DFT results

Task: estimate the rev-vdW-DF2 result for a 2D sheet of ZnSnTe₂ [R3m] (1 ML) (remark: doubtful).
Answer: CBM depth below vacuum 3.95 eV

Q: What does PBEsol give for Cd₂PI [P3m1]?
A: The cell volume per atom is 31.0 Å3/atom.

Task: estimate the PBEsol result for the (101) surface of La2BiO2 [I4/mmm] (11.6 Å film).
Answer: D(E) averaged from about 0.2 eV below to about 0.2 eV above EF 0.126 states/eV per atom

Task: estimate the PET-MAD-S 1.6 (machine-learned potential) result for Se substituting for Sb in SrAg4Sb2 [R-3m] (1 in 8).
Answer: substitution energy -0.84 eV